Simulation summary

- Pd$_{13}$S$_{2}$(103) (P$\bar{1}$, No. 2): r2SCAN surface energy 1.20 J m⁻²
- ErFe4Si2 (Pnnm), (120) surface: r2SCAN surface energy 1.97 J m⁻²
- Sn2Ge (C2/m), (31-2) surface: r2SCAN surface energy 0.76 J m⁻²
- CdBr3Cl2 (P-1), (010) surface: r²SCAN+rVV10 surface energy 0.19 J m⁻²
- NaNi4O8 (Cmcm), (001) surface: r2SCAN surface energy 0.32 J m⁻²
- AlCo$_{5}$Si$_{2}$(001) (Immm, No. 71): PBEsol surface energy 1.98 J m⁻²
- Hf$_{2}$PbO$_{2}$(103) (I4/mmm, No. 139): r2SCAN surface energy 0.96 J m⁻²
- MgB$_{3}$N$_{3}$Se(0001) (P$\bar{3}$, No. 147): r2SCAN surface energy 0.03 J m⁻²
- Bi$_{2}$BaO$_{5}$(010) (Cmcm, No. 63): r2SCAN surface energy 0.48 J m⁻²
- MgCaTe$_{2}$(10$\bar{1}$7) (R$\bar{3}$m, No. 166): r2SCAN surface energy 0.40 J m⁻²
- Mn6PbSn (P-6m2), (10-10) surface: r2SCAN surface energy 0.79 J m⁻²
- NaCaY2Mn2Zr2O12 (Cc), (010) surface: r2SCAN surface energy 1.25 J m⁻²
- Cr$_{4}$SrN$_{4}$(110) (I4/m, No. 87): r2SCAN surface energy 1.28 J m⁻²
- Tl2W2O7 (P-1), (111) surface: r2SCAN surface energy 0.28 J m⁻²
- Fr$_{3}$OI(100) (Pm$\bar{3}$m, No. 221): r2SCAN surface energy 0.13 J m⁻²
- V₃Tc₃MnRu(0001) slab (R3m): r²SCAN+rVV10 surface energy 3.27 J m⁻²
- In$_{2}$Tl$_{4}$Se$_{5}$(21$\bar{3}$0) (P31m, No. 157): r²SCAN+rVV10 surface energy 0.42 J m⁻²
- rock-salt ThC (Fm-3m), (100) surface: r2SCAN surface energy 0.88 J m⁻²
- Si3N4 (Pmn21), (101) surface: r2SCAN surface energy 2.49 J m⁻² [expt.: Si3N4 (phase not stated): mean surface energy = 1.8 J/m² (powder, clean, not oxidised)]
- cesium metaborate(112) (I4/mcm, No. 140): r2SCAN surface energy 0.16 J m⁻²
- TiV2C (P4/nmm), (112) surface: r2SCAN surface energy 2.37 J m⁻²
- W$_{4}$H$_{3}$(111) (I$\bar{4}$3d, No. 220): r2SCAN (remark: perhaps lowered by a distortion) surface energy 0.51 J m⁻²
- AlPt$_{2}$Mn$_{2}$(105) (I4/mmm, No. 139): r2SCAN surface energy 1.19 J m⁻²
- Cu$_{2}$Mn$_{3}$(107) (I4/mmm, No. 139): r2SCAN surface energy 1.88 J m⁻²
- HgPb$_{2}$F$_{6}$(111) (Cmce, No. 64): r2SCAN surface energy 0.33 J m⁻²
- Fe$_{2}$ThGe$_{2}$(103) (I4/mmm, No. 139): r2SCAN surface energy 1.15 J m⁻²
- Zn2SiO4-III (Pnma), (310) surface: r2SCAN surface energy 0.91 J m⁻²
- CuZnGaSe2S (C222), (101) surface: r2SCAN surface energy 0.45 J m⁻²
- PdNi$_{2}$Co$_{2}$As(010) (Cmcm, No. 63): PBEsol surface energy 1.02 J m⁻²
- monoclinic zirconium oxide(11$\bar{1}$) (P2$_{1}$/c, No. 14): r2SCAN surface energy 1.16 J m⁻² [expt.: ZrO2 (monoclinic, P21/c): mean surface energy = 2.9 J/m² (surface enthalpy, hydrated surface, averaged over facets, calorimetry on nanoparticles)]
- CuBe4Zn3P5 (Imm2), (015) surface: r2SCAN (remark: may be polar) surface energy 0.56 J m⁻²
- Zr$_{3}$N(120) (Pnma, No. 62): r2SCAN surface energy 2.17 J m⁻²